Formula; Symmetry; Case; Theory; Remark; Result; experiment
Mn₆FeOsIr₂ intermetallic; I4₁md; -; r2SCAN meta-GGA; -; "largest atomic moment 3.65 μB; magnetisation 0.00 T; size of the spin polarisation at Fermi level 0.0 %; lead of parallel spins over the best other order -354 meV per magnetic atom"; -
LiOCN; R3m; -; DD-r2SCANH; -; theoretical band gap 8.6 eV; -
Ti₂SbN; P6₃/mmc; -; r2SCAN meta-GGA; -; "density 6.63 g/cm³; energy above competing phases 103 meV/atom; cohesive energy 5.33 eV/atom; states at Fermi level 0.46 per eV per atom"; -
FeAg₇O₂ (iron silver oxide); R3̄m; -; r2SCAN meta-GGA; -; net moment 0.0 μB/atom; -
CdI2-type TiBr₂; P3̄m1; -; HSE06+D3; -; energy of formation -1.4 eV/atom; formation enthalpy -397.5 kJ/mol (298 K)
YbOCl; P4/nmm; -; DFT (PBEsol); -; energy to lift an f electron into the empty bands, in the Hubbard-I limit 8.1 eV; -
Rb2PbO3; Cmc21; start: r²SCAN; GW (G₀W₀@r2SCAN); -; theoretical band gap 3.3 eV; -
zircon-type TbVO₄; -; -; HSE06 hybrid DFT; 4f levels left out; theoretical least direct gap 4.49 eV; -